Calculated properties

A nearest-neighbor Si<sub>C</sub>–O<sub>i</sub> pair in 4H-SiC (4H polytype, charge 0, C1 symmetry, local vibrational mode: the highest of 3 found about its light atoms, an asymmetric Si-O-Si stretch) was studied in r2SCAN (remark: the structure changed as it relaxed), where its kinetic energy distribution (KED) fraction for the O atom in the defect equals 0.75, its kinetic energy fraction of the mode localized on a Si neighbor at 1.58 Å from the defect O equals 0.10, its kinetic energy distribution (KED) fraction for the Si atom in the defect equals 0.08 and its angle of the mode eigenvector to the crystallographic c axis at the defect's oxygen atom equals 69 deg.